{"compound": "LaAuAsH", "space_group": "P3m1", "method": "PBEsol", "remark": "doubtful: the gap is so narrow that the bands may be inverted", "hole effective mass (harmonic mean over directions) [mₑ]": 0.135}
{"compound": "barium hafnium sulfide", "space_group": "Cmmm", "method": "r²SCAN", "cell length a [angstrom]": 6.916, "lattice parameter b [angstrom]": 14.59, "c-axis length [angstrom]": 4.962}